First-principles data

CoIrMoW (Pmmm), +1.2% biaxial strain in the (001) plane | PET-OMat-S (machine-learned potential) | atomic volume 14.3 Å³/atom
Nb$_{2}$W$_{2}$CN (P3m1) | PET-MAD-S 1.6 (machine-learned potential) | lowest zone-centre optic mode frequency (negative when imaginary) 48.16 cm-1
Al$_{4}$P$_{2}$AsSb (R3m), at 2 GPa | DFT (PBEsol) | lowest zone-centre optic mode frequency (negative when imaginary) 46.04 cm-1 | orientation-averaged phonon thermal conductivity at 300 K 19.97 W/m·K | in-plane (⊥ c) lattice thermal conductivity at 300 K 25.33 W/m·K | direction-averaged lattice contribution to the thermal conductivity at 300 K with every element isotopically pure 20.09 W/m·K
RhBaO$_{6}$I (P312), +2.25% shear strain between [11-20] and [0001] | DFT (PBEsol) | E$_{strain}$ 0.820 meV per atom | σ$_{shear}$ 0.756 GPa
ZnPtAgHf (I-4m2) | DFT-LDA | computed band gap 0.00 eV
Ge$_{2}$SnS$_{2}$Se (P3m1) | DFT (PBEsol) | bulk elastic modulus 49 GPa
AlInY$_{2}$N$_{4}$ (P3m1) | HSE06 hybrid DFT | computed smallest direct gap 2.073 eV
PtCa$_{2}$YBa (P4/mmm) | DFT (PBEsol) | formation enthalpy -0.41 eV/atom
Mg2Zn4Se5Te (P3m1) | DFT (PBEsol) | bulk elastic modulus 55 GPa
CdAt$_{3}$ (C2) | DFT (PBEsol) | atomic volume 44.0 Å³/atom
Ni$_{10}$CoMn (C2/m) | SOGGA | computed band gap 0.00 eV
NaNCO (R-3) | DFT (PBEsol) | lowest zone-centre optic mode frequency (negative when imaginary) 57.59 cm-1 | mean electronic dielectric constant ε$_{∞}$ 2.083 | direction-averaged n(0) 1.443 | Δn (n$_{e}$ − n$_{o}$) 0.278
InAl2N3 (P3m1), +1.5% biaxial strain in the (10-10) plane | r2SCAN+D4 (remark: doubtful) | mean electronic dielectric constant ε$_{∞}$ 5.229 | direction-averaged n(0) 2.287
FeSr$_{2}$BaO$_{5}$ (Immm) | HSE06 hybrid DFT | atomic volume 14.8 Å³/atom
BiSbTe$_{5}$ (Cm), -1% uniaxial strain along [010] | evGW0@r2SCAN | computed band gap 0.84 eV
Li2CuP (F-43m) | B3LYP | computed smallest direct gap 2.818 eV
Li2YSbTe4 (P2/m) | rMGGAC (remark: doubtful) | electron effective mass m* 0.33 m₀
Hf$_{3}$S$_{4}$Se$_{2}$ (P3m1) | rSCAN (remark: doubtful: it includes the strain energy of another functional's geometry) | formation enthalpy -1.74 eV/atom
PbIn$_{2}$CdO$_{6}$ (R3) | DFT (PBEsol) (remark: doubtful: the gap is so narrow that the bands may be inverted) | hole effective mass m$_{h}$* harmonically averaged over directions 2.128 m₀
VTaCu$_{6}$Te$_{8}$ (P-4m2) | DD-r2SCANH | computed smallest direct gap 1.580 eV
RhNb (P4/mmm), +3.6% shear strain between [100] and [001] | HSE06 hybrid DFT (remark: without LO-TO splitting) | highest-frequency Γ mode without LO–TO splitting 227 cm-1
Al$_{5}$N$_{4}$ (R-3m) | r2SCAN+D3(BJ) | density of states N(E) averaged over approximately E$_{F}$ ± 0.2 eV 0.039 states/eV per atom
HgZn$_{3}$Ti$_{4}$ (I4/mmm) | r2SCAN meta-GGA | ρ$_{calc}$ 7.528 g/cc | nearest-neighbor distance averaged over all atoms 2.837 Å | a 5.700 Å | unit cell dimension c 7.988 Å | avg. NN distance at the Zn site (12 neighbors) 2.841 Å
LiGa2Ge (P4/mmm) | r2SCAN meta-GGA | bulk elastic modulus 57 GPa